First-principles data

An F atom (in C4F5; bonded to C; F-C 1.33 Å; one of 4 alike) of reacted hexafluorobutadiene (split into C4F5 (on O) and F (on Hf)) on aminated monoclinic HfO2(001) (bridging NH2: 3.8 nm⁻², bridging OH: 3.8 nm⁻²) (coverage 0.95 per nm²) was studied in r2SCAN ΔSCF on r2SCAN+rVV10 geometries (remark: its lab check passed, but had no case like this; the surface is metastable, as it has a lower form; other products may be lower), where its core-level F 1s binding energy (from the vacuum level of the adsorbate-free surface, calibrated to one measured line) equals 692.39 eV. Within HSE06 ΔSCF on r2SCAN+rVV10 geometries, an F atom (in a molecule with no bond to the surface; bonded to Cl; accepting an H bond from O; one of 2 alike) of intact adsorbed ClF3 on Si(100)-(2×1), with one OH and one H on each dimer, and every OH on the same side of the row (coverage 0.85 per nm²) (remark: the surface is metastable, as it has a lower form; at best metastable, as a reacted form is lower; less sure, as electrons probably drifted into a level that the hole pulls down) is found to have a core-level F 1s binding energy (from the vacuum level of the adsorbate-free surface, calibrated to one measured line) of 688.70 eV.